ordered Mg0.5Hg0.5S (P3m1), uniaxial strain ε = +0.75% along [1-100] by HSE06 → mean transverse strain -0.267 %
Li2MgZnSb2 (P-4m2) by BLYP → mean electron mass 0.07 m_e